Simulation summary

Q: What does PBE0@PBE give for a tetragonal YTeF(100) slab (space group P4/nmm, tetragonal) (10.1 Å film)?
A: The ionization potential is 5.11 eV.

Task: estimate the rev-vdW-DF2 result for a monoclinic TaInS$_2$Se$_2$(001) slab (space group P2$_1$/c, monoclinic) (6.3 Å film).
Answer: ionization potential 5.82 eV

Q: What does PBEsol give for a sheet of PtSSe (remark: doubtful)?
A: The ionization potential is 6.32 eV.

Task: estimate the PBEsol result for a (11-20) film of scandium aluminum nitride ScAlN$_2$ (about 9 Å thick ({110} on the underlying cubic axes)).
Answer: ionization potential 3.83 eV